Calculations on CuAlSnS4 in Imma, No. 74 with r2SCAN+rVV10 yield a formation energy of -0.80 eV/atom.
With HSE06 hybrid DFT, we obtain for CuHg2GaS4 in I-42m, No. 121 (temperature: 300) a κL along c at room temperature (HSE06, phonon BTE) of 1.18 W m⁻¹ K⁻¹.
With Boltzmann equation in r2SCAN, with Mg's mass set to 65.4, we obtain for ordered Mg0.25Zn0.75Se in P-43m, No. 215 (temperature: 300, mass of: Mg, mass: 65.4) a Tr(κph)/3 at room temperature from the phonon Boltzmann equation at the r2SCAN level, with one atomic species assigned a different mass of 13.56 W m⁻¹ K⁻¹, a largest principal value of the r2SCAN BTE lattice thermal conductivity tensor at room temperature with the mass of one element artificially altered of 13.56 W m⁻¹ K⁻¹, a smallest principal component of the lattice thermal conductivity tensor at room temperature from the Boltzmann transport equation with r²SCAN and a modified mass for one element of 13.56 W m⁻¹ K⁻¹, a lattice thermal conductivity anisotropy κ_max/κ_min at room temperature with one element's mass changed (BTE, r2SCAN) of 1.00, a r2SCAN BTE isotope-pure κph at room temperature, averaged over directions, with one element assigned a different mass of 14.21 W m⁻¹ K⁻¹ and a r²SCAN BTE mode-averaged phonon linewidth normalized by frequency at room temperature with mass substitution on one element of 0.93 %.
Calculations on Sr2SbH(111) in P4/nmm, No. 129 with r2SCAN+rVV10 yield a surface energy γ of 0.66 J/m2.
Calculations on Nb5C4 in I4/m, No. 87 with r2SCAN meta-GGA yield a crystal density of 7.66 g/cm3, a cohesive energy Ec of 7.62 eV/atom and a total DOS at the Fermi energy of 0.365 per eV per atom.
Calculations on beta-NaFeO2-type MgSiN2 with AMSET without the carriers' screening of phonons (r2SCAN's bands fitted to HSE06's, with spin-orbit coupling) yield a polar optical phonon (POP) fraction of intrinsic hole scattering at 600 K of 78 %, a ratio of the maximum p-type power factor along the best axis to the worst-axis power factor at the same carrier concentration (AMSET, 600 K) of 3.8, a maximum p-type power factor along the best axis at 600 K from AMSET of 11.5 μW/(cm K²), a σ (p = 10¹⁹ cm⁻³, 600 K, AMSET) of 6 S/cm and a μh (p = 10¹⁹ cm⁻³, 600 K, AMSET) of 4 cm²/Vs.
With r2SCAN+DMFT at 600 K with no U on the anions, paramagnetic, from the conductivity under 0.5 eV, we obtain for Li4Ti2O5 in Cmmm an effective plasma frequency ωp from the DMFT optical spectral weight below 0.5 eV of 3.13 eV.
With r2SCAN meta-GGA, we obtain for Sc8GaS4 in I4/m a λ⟨ω²⟩ (r2SCAN, with any SOC correction) of 116 meV² and a r2SCAN logarithmically averaged phonon energy ħω_log, with the spin-orbit coupling correction if any of 17.5 meV.
With G0W0 with spin-orbit coupling, we obtain for Na2AgP in Cmcm, No. 63 a calculated VBM–CBM gap of 1.37 eV.
Calculations on Sc4Te4Se in C2/m, No. 12 with r2SCAN+rVV10 yield a crystal density of 5.46 g/cm3, an energy above the convex hull of competing phases of 33 meV atom⁻¹, a cohesive energy Ec of 4.81 eV/atom and a total DOS at the Fermi energy of 0.44 per eV per atom.
Calculations on Sc4Ag3Zn in P4/mmm (gap: HSE06, wavelength: 193, period: 100, width: 30, height: 150) with PBEsol, with independent particles yield a n_film(193 nm) of 1.71 and an extinction coefficient k of the film at 193 nm of 2.48.
Calculations on Ruddlesden-Popper Ca3Ru2O7 with r2SCAN meta-GGA yield a cell volume per atom of 12.1 Å3/atom.
With HSE06 hybrid DFT, we obtain for BaZn7O8 in P3m1, No. 156 a magnetization M of 0.00 Bohr magnetons per atom.
Calculations on Cu2In2SeS3 in C2 with DD-r2SCANH with spin-orbit coupling yield a calculated VBM–CBM gap of 0.93 eV. As measured, CuInS1.5Se0.5 (alloy, I-42d) has a band gap of 1.3 eV (film, spray pyrolysis).
With r2SCAN meta-GGA, we obtain for FeCoSi in P-3m1 a shear modulus of 123 GPa and a Young modulus of 316 GPa.
With Boltzmann equation in r2SCAN, we obtain for HfAsSe in Immm, No. 71 a wave-like tunneling fraction of the lattice thermal conductivity at room temperature from the Boltzmann transport equation with r2SCAN of 0.84 % and a mean ratio of phonon line width to phonon frequency at room temperature (DFT-BTE, r2SCAN) of 0.46 %.
Calculations on Y4O4S3 in Amm2, No. 38 with a fit to the RPA's screening (on r2SCAN's bands) yield an inverse screening radius of 1.35 Å⁻¹.
With r2SCAN meta-GGA, we obtain for Rh4Pd2In2C in I4/mmm a shear modulus of 65 GPa and a Young modulus of 175 GPa.
Calculations on BaY2S4 in Pnma, No. 62 with an optimally tuned hybrid (PBE-based) yield a tuned amount of Fock exchange in the short range of 33.5 % and a spread of the WF selected for tuning of 2.50 Å².
Calculations on Cu3TaTe4 in P-43m with r2SCAN's bands fitted to HSE06's (with spin-orbit coupling) yield a HSE06+SOC band gap of the bands used of 1.58 eV.
Calculations on MgPd3Sn in C2/c, No. 15 with r2SCAN meta-GGA yield an rms Fermi velocity of 8.75 10⁵ m/s, a plasma energy along the a direction of 6.46 eV, a b-axis plasma frequency of 4.70 eV and a Drude plasma frequency for E ∥ c of 7.00 eV.
With r2SCAN meta-GGA, we obtain for In2SnTe in I-42d a crystal density of 5.41 g/cm3, an energy above the convex hull of competing phases of 3 meV atom⁻¹ and a cohesive energy Ec of 2.82 eV/atom.
Calculations on 4H polytype of PbI2 with HSE06+D3 yield a formation energy of -0.67 eV/atom. As measured, PbI2 (trigonal, P-3m1) has a formation enthalpy of -175.5 kJ/mol (298 K).
With r2SCAN+DMFT at 600 K with no U on the anions and a fixed double counting, we obtain for RbLaFe4As4 in P4/mmm, No. 123 a visible light transmittance of a 10 nm metal film (DMFT) of 41 %, an Eg from paramagnetic DMFT optics of 0.0 eV, a conductivity spectral weight from 0 to 0.5 eV in DMFT, normalised to its band-theory value of 99 %, an optical absorption coefficient α at λ = 5000 nm (DMFT) of 16.9 per μm, a DMFT reflectance at 5000 nm of 74 % and a DMFT solar absorptance of a flat surface of 52.7 %.
With r2SCAN+rVV10, we obtain for Na5WO4N in Cmc2_1, No. 36 a cell volume per atom of 13.4 Å3/atom.
With LDA against the same mixture relaxed again, we obtain for Sc2O in I4_1/amd, No. 141 (compare: mixture) a ΔE_LDA vs. competing-phase mixture of -112 meV atom⁻¹.
Calculations on CsSbS2(100) in P2_1/c, No. 14 with r2SCAN meta-GGA yield a surface energy γ of 0.08 J/m2.
With AMSET (r2SCAN's bands fitted to HSE06's, with spin-orbit coupling), we obtain for Mg4GeSi in R-3m (temperature: 300, bands: hse06, carriers: electrons, doping: 19) a Seebeck coefficient calculated with AMSET at room temperature and an electron concentration of 10¹⁹ cm⁻³ of -217 μV/K, a maximum n-type power factor at room temperature (AMSET) of 32.1 μW/(cm K²), an n-type PF_max at room temperature (AMSET, best axis) of 32.5 μW/(cm K²), a ratio of the maximum n-type power factor along the best axis to the worst-axis power factor at the same carrier concentration (AMSET, 300 K) of 1.0 and a peak n-type ZT at room temperature with an assumed lattice thermal conductivity of 0.61.
With HSE06 hybrid DFT, we obtain for Lu3AlO6 in R-3 a magnetization M of 0.00 Bohr magnetons per atom.
With r2SCAN meta-GGA, we obtain for Ag2InGaS4 in I-4, No. 82 a lattice thermal conductivity along the a axis at room temperature from the Boltzmann transport equation with r2SCAN of 0.87 W m⁻¹ K⁻¹, a BTE-calculated b-direction phonon thermal conductivity κph at room temperature in r2SCAN of 0.87 W m⁻¹ K⁻¹, a κL along c at room temperature (r2SCAN-BTE) of 0.79 W m⁻¹ K⁻¹, a thermal-conductivity-weighted median phonon mean free path at room temperature from r2SCAN BTE calculations of 17.8 nm, a directionally averaged lattice thermal conductivity κl at room temperature for a monoisotopic composition (Peierls–Boltzmann equation, r2SCAN) of 0.84 W m⁻¹ K⁻¹ and a Γ_4ph/Γ_total of heat-carrying phonons at room temperature (r2SCAN, BTE) of 33.4 %.
Calculations on Ag2MgGeO4 in I-4, No. 82 with HSE06 hybrid DFT yield a calculated Eg^dir of 2.18 eV.
Calculations on Na2CuFeO4 in P2/m, No. 10 with HSE06 hybrid DFT yield a crystal density of 4.38 g/cm3 and an energy above the convex hull of competing phases of 106 meV atom⁻¹.